Calculated properties

Within HSE06, Zr2Ir2SbAs (Pm) is found to have a calculated minimum vertical gap between the valence and conduction bands of 1.45 eV, a bandgap calculated with spin–orbit coupling (SOC) of 1.27 eV and a calculated minimum vertical band gap in the presence of SOC of 1.27 eV.
titanium(III) oxyfluoride (No. 10) was studied in r2SCAN+U, where its electron effective mass m$_e$* along the a direction equals 0.78 m₀, its electron effective mass along [001] equals 0.96 m₀ and its electron mass parallel to the b-axis equals 1.4 m₀.
Li$_2$CsTeI (No. 107) was studied in HSE06, where its calculated minimum vertical gap between the valence and conduction bands equals 3.73 eV, its bandgap calculated with spin–orbit coupling (SOC) equals 3.44 eV and its calculated minimum vertical band gap in the presence of SOC equals 3.48 eV.
Within r2SCAN, Ni2IrSn (P4/mmm) is found to have an unscreened Drude ħω_p of 4.04 eV, a lowest principal unscreened plasma frequency of 3.19 eV, a lowest volume plasmon energy E$_p$ of 16.48 eV, a negative of the ratio of the real to the imaginary part of the permittivity at 633 nm of 0.13, a solar energy absorption of an opaque layer of 38 % and a luminous transmittance of a 10 nm thick film of 18 %.
Rh$_4$MgSr$_2$Sb$_3$ (No. 115) was studied in r2SCAN, where its formation enthalpy equals -0.77 eV atom⁻¹.
RhGaNa$_2$O$_4$ (No. 10) was studied in r2SCAN, where its mean Na Bader volume equals 7.5 Å^3, its mean Ga Bader volume equals 7.3 Å^3, its mean Rh Bader volume equals 12.2 Å^3 and its mean O Bader volume equals 12.3 Å^3.
Within r2SCAN, BiOF (Pbcm) is found to have a magnitude of e²qQ/h at the O site of 1.13 MHz, a highest-frequency O NQR line of 0.326 MHz, an EFG V$_{zz}$ (F) of -3.20 ×10²¹ V/m² and a η$_Q$(F) of 0.27.
KGa2PaBr8 (P2/m) was studied in r2SCAN+rVV10, where its distance between the nearest protactinium and bromine atoms equals 2.68 Å, its distance between the nearest gallium and bromine atoms equals 2.74 Å and its distance between the nearest potassium and bromine atoms equals 3.17 Å.
Within r2SCAN, AuEu$_3$O$_6$ (No. 2) is found to have an absolute difference between majority- and minority-spin VBM energies of 0.68 eV and an opposite-spin conduction band edge above the CBM of 1.65 eV.
UAlBaO$_5$ (No. 15) was studied in r2SCAN+U shifted to the HSE06 gap, where its long-wavelength refractive index equals 1.87, its high-frequency relative permittivity equals 3.50, its n at 589 nm equals 1.91, its birefringence Δn at long wavelengths equals 0.039, its birefringence (λ = 589 nm) equals 0.042 and its V$_d$ equals 37.
NpRb$_3$Sb$_3$Se$_8$ (No. 166) was studied in r2SCAN+rVV10, where its net spin moment equals 0.00 μB/atom.
Within r2SCAN+rVV10, BiCoLa$_4$Sb (No. 63) is found to have an ε″ (interband, 0.5 eV) of 41, an ε″ (interband, 0.75 eV) of 24, an ε″ (interband, 1 eV) of 20, an ε″ (interband, 1.25 eV) of 15, an ε″ (interband, 1.5 eV) of 14 and an ε″ (interband, 2 eV) of 12.
C$_{12}$H$_{16}$Cu$_2$N$_8$ (No. 43) was studied in r2SCAN+rVV10, where its hole eff. mass (a direction) equals 2.7 m₀ and its c-axis hole effective mass equals 11 m₀.
Within r2SCAN, Cu$_3$RhHf$_8$ (No. 123) is found to have a density of states at the Fermi energy including spin-orbit interaction of 0.46 per eV per atom and a cohesive energy E$_c$ including the spin-orbit interaction of 5.70 eV atom⁻¹.
TlGd2CuS4 (Cmcm) was studied in r2SCAN, where its mean Tl Bader volume equals 28.8 Å^3, its mean Gd Bader volume equals 16.7 Å^3, its mean Cu Bader volume equals 13.3 Å^3 and its mean S Bader volume equals 28.2 Å^3.
Within r2SCAN, WNbKO$_6$ (No. 46) is found to have an average K Bader charge of 0.91 e, an average Nb Bader charge of 2.91 e, an average W Bader charge of 3.14 e and an average O Bader charge of -1.16 e.
Within r2SCAN+rVV10, Ti$_2$AsTe$_2$ (No. 166) is found to have an ε$_1$ at 633 nm of 7.9 and an imaginary permittivity ε″ at 633 nm of 15.
Within r2SCAN, PtIrNi$_6$ (No. 123) is found to have a shear modulus of 99.6 GPa, a Young's modulus of 261 GPa, a Poisson's ratio ν of 0.31, a D$_{calc}$ of 13 g/cm³, a bulk modulus of 230 GPa and a universal anisotropy factor A$_U$ of 0.59.
(H$_3$O)Sc(H$_5$O$_2$)F$_5$·2H$_2$O (No. 7) was studied in r2SCAN+rVV10, where its DOS effective mass m$_d$* of the conduction band equals 13 m₀, its CB effective density of states at 300 K equals 1.1e+21 per cm³, its spacing of the two lowest CBs equals 0.00 eV, its effective mass (holes) equals 12 m₀, its m*$_{DOS}$,h equals 10 m₀ and its effective density of states at the valence band edge at 300 K equals 8.3e+20 per cm³.
Within r2SCAN, Al$_2$PdTi$_3$C (No. 227) is found to have a lightness (L*) of 74, a redness (a*) of 5, a b* (CIELAB color) of 3 and a metric chroma C*$_{ab}$ of 6.
TlTh$_2$H$_4$ (No. 140) was studied in r2SCAN, where its volume-specific absorption cross-section σ$_{abs}$/V of a small sphere in H₂O (400–700 nm) equals 19 μm²/μm³ and its volume-specific absorption cross-section σ$_{abs}$/V of a small sphere in H₂O (700–1350 nm) equals 4.9 μm²/μm³.
Within r2SCAN, InCa$_2$Ge$_2$ (No. 127) is found to have an orbital-resolved DOS at E$_F$ for Ca 3d (eV⁻¹ per Ca atom) of 0.34, an orbital-resolved DOS at E$_F$ for In 5s (eV⁻¹ per In atom) of 0.11, an orbital-resolved DOS at E$_F$ for In 5p (eV⁻¹ per In atom) of 0.27, an orbital-resolved DOS at E$_F$ for Ge 4s (eV⁻¹ per Ge atom) of 0.032 and an orbital-resolved DOS at E$_F$ for Ge 4p (eV⁻¹ per Ge atom) of 0.39.
Within r2SCAN, trivanadium tetrasulfide (No. 12) is found to have an average V Bader charge of 1.45 e and an average S Bader charge of -1.09 e.
C5H7BrO2 (P212121) was studied in r2SCAN+rVV10, where its bromine 4p occupation number per atom equals 5.1 and its occupied Br 4p band center relative to the valence band maximum equals -1.81 eV.